| Crystal | Symmetry | Functional | Result |
|---|---|---|---|
| magnesium indium tin arsenide MgIn2SnAs4 | I-42m | r2SCAN+rVV10 | formation energy -0.38 eV/atom |
| cesium magnesium osmium chloride Cs12Mg11OsCl36 | P-31m | r2SCAN+rVV10 | density 3.39 g/cm³; energy above competing phases 28 meV/atom; cohesive energy 3.65 eV/atom |